Computed values

At the PBEsol level, LaYO3 (C2/m) (remark: doubtful: the cell and its end members may not have kept one structure) shows an enthalpy of mixing ΔH_mix from the C2/m end members Y2O3 and La2O3 of 25.10 meV atom⁻¹.